formula, method, volume [A^3/atom]
PbHf2C MAX phase, r2SCAN, 17.9